{"formula": "methylated a-SiO2 representing SiOCH, with surface densities of 2.8 nm⁻² for Si-CH3 and 1.4 nm⁻² for OH", "case": "reaction ethanedithiol → C2H5S2* + H* (by S-H scission, opening one of the surface's Si-O bonds; ethanedithiol = 1,2-ethanedithiol), 1.45 nm² cell", "xc": "r²SCAN+rVV10", "remark": "this method missed its lab check on barriers; one patch of a glass that a learned potential made; the slab may have a lower form", "activation barrier (from the adsorbed state) [eV]": 1.45, "transition-state energy (relative to the separated reactants) [eV]": 0.65}
{"formula": "otherwise bare Si(001)-(2×1)", "case": "reaction SnCl3* → SnCl2* + Cl* (decomposition of an adsorbed fragment; the group's Cl moves to a surface Si atom that is three or more bonds from its site, and its Sn atom bonds to a surface Si atom that is three or more bonds from its site) at the two atoms of one dimer (Si-SnCl3 and Si-Cl), 2.36 nm² cell", "xc": "rev-vdW-DF2//r²SCAN+rVV10", "remark": "r2SCAN+rVV10 missed its lab check on barriers; a higher saddle may lie on the way; the saddle covers only a later part of the step; the surface rearranged as it relaxed", "activation barrier (from the start of the path) [eV]": 0.16, "reverse barrier [eV]": -0.02, "overall barrier (largest rise from any state to a later one) [eV]": 0.18}